First-principles data

| Crystal | Symmetry | System | Theory | Result |
|---|---|---|---|---|
| MgIr2O6 | P42/mnm, no. 136 | Ir-193 Mossbauer data | r2SCAN meta-GGA | nuclear quadrupole splitting of Ir -3.30 mm/s; EFG tensor eigenvalue V_zz for Ir -18.9 ×10²¹ V/m²; Ir quadrupolar asymmetry parameter η_Q 0.92 |
| IrPd2In3 | Cmmm, no. 65 | Ir-193 Mossbauer data | r2SCAN meta-GGA | nuclear quadrupole splitting of Ir 0.21 mm/s; EFG tensor eigenvalue V_zz for Ir 1.35 ×10²¹ V/m²; Ir quadrupolar asymmetry parameter η_Q 0.24 |
| TbIr2B2 | Fddd, no. 70 | Ir-193 Mossbauer data | r2SCAN meta-GGA | nuclear quadrupole splitting of Ir 3.72 mm/s; EFG tensor eigenvalue V_zz for Ir 24.1 ×10²¹ V/m²; Ir quadrupolar asymmetry parameter η_Q 0.04 |
| La5Ir2In | I4/mcm | 193Ir Mössbauer spectrum | r2SCAN meta-GGA | nuclear quadrupole splitting of Ir 1.45 mm/s; EFG tensor eigenvalue V_zz for Ir 8.74 ×10²¹ V/m²; Ir quadrupolar asymmetry parameter η_Q 0.67 |
| Ba8IrPtAu2 | P2/m, no. 10 | Ir-193 Mossbauer data | r2SCAN meta-GGA | nuclear quadrupole splitting of Ir -0.91 mm/s; EFG tensor eigenvalue V_zz for Ir -5.87 ×10²¹ V/m²; Ir quadrupolar asymmetry parameter η_Q 0.05 |
| Ir2HfAl | P4/mmm, no. 123 | Ir-193 Mossbauer data | r2SCAN meta-GGA | nuclear quadrupole splitting of Ir -0.65 mm/s; EFG tensor eigenvalue V_zz for Ir -4.23 ×10²¹ V/m²; Ir quadrupolar asymmetry parameter η_Q 0.00 |
| CoGeIrO6 | P-31c | 193Ir Mössbauer spectrum | r2SCAN meta-GGA | nuclear quadrupole splitting of Ir 1.34 mm/s; EFG tensor eigenvalue V_zz for Ir 8.61 ×10²¹ V/m²; Ir quadrupolar asymmetry parameter η_Q 0.25 |
| YSc2Ir | Pnma, no. 62 | Ir-193 Mossbauer data | r2SCAN meta-GGA | nuclear quadrupole splitting of Ir 4.60 mm/s; EFG tensor eigenvalue V_zz for Ir 29.8 ×10²¹ V/m²; Ir quadrupolar asymmetry parameter η_Q 0.00 |
| CuAuZn2 | I-4m2, no. 119 | Au-197 Mossbauer data | r2SCAN meta-GGA | nuclear quadrupole splitting of Au -1.50 mm/s; EFG tensor eigenvalue V_zz for Au -14.1 ×10²¹ V/m²; Au quadrupolar asymmetry parameter η_Q 0.00 |
| YZrIrO6 | P-31c, no. 163 | Ir-193 Mossbauer data | r2SCAN meta-GGA | nuclear quadrupole splitting of Ir 3.07 mm/s; EFG tensor eigenvalue V_zz for Ir 19.7 ×10²¹ V/m²; Ir quadrupolar asymmetry parameter η_Q 0.25 |
| IrAuZn2 | I4/mmm, no. 139 | Au-197 Mossbauer data | r2SCAN meta-GGA | nuclear quadrupole splitting of Au 2.45 mm/s; EFG tensor eigenvalue V_zz for Au 23.1 ×10²¹ V/m²; Au quadrupolar asymmetry parameter η_Q 0.00 |
| Ba5Au2In | I4/mcm, no. 140 | Au-197 Mossbauer data | r2SCAN meta-GGA | nuclear quadrupole splitting of Au 1.86 mm/s; EFG tensor eigenvalue V_zz for Au 16.4 ×10²¹ V/m²; Au quadrupolar asymmetry parameter η_Q 0.67 |
| BaAu2InSe4 | I222, no. 23 | Au-197 Mossbauer data | r2SCAN+rVV10 | nuclear quadrupole splitting of Au -2.43 mm/s; EFG tensor eigenvalue V_zz for Au -22.9 ×10²¹ V/m²; Au quadrupolar asymmetry parameter η_Q 0.10 |
| La2IrZn3Ga4 | P-4m2, no. 115 | Ir-193 Mossbauer data | r2SCAN meta-GGA | nuclear quadrupole splitting of Ir -2.81 mm/s; EFG tensor eigenvalue V_zz for Ir -18.3 ×10²¹ V/m²; Ir quadrupolar asymmetry parameter η_Q 0.00 |
| BaPtAuBiSb | P21/m, no. 11 | Au-197 Mossbauer data | r2SCAN+rVV10 | nuclear quadrupole splitting of Au -0.71 mm/s; EFG tensor eigenvalue V_zz for Au -6.71 ×10²¹ V/m²; Au quadrupolar asymmetry parameter η_Q 0.01 |
| Na4Rh3IrSe8 | R-3m, no. 166 | Ir-193 Mossbauer data | r2SCAN meta-GGA | nuclear quadrupole splitting of Ir 1.36 mm/s; EFG tensor eigenvalue V_zz for Ir 8.80 ×10²¹ V/m²; Ir quadrupolar asymmetry parameter η_Q 0.00 |